Crystal; Space group; Case; Method; Minimum Fe–P interatomic distance in charge state +1 [Å]; Fe off-site displacement, q = +1 [Å]; Minimum Fe–P interatomic distance in charge state 0 [Å]; Fe off-site displacement, q = 0 [Å]; Minimum Fe–P interatomic distance in charge state -1 [Å]; Fe off-site displacement, q = -1 [Å]
zinc-blende boron phosphide; No. 216; Fe_B; HSE06; 2.10; 0.09; 2.11; 0.09; 2.09; 0.06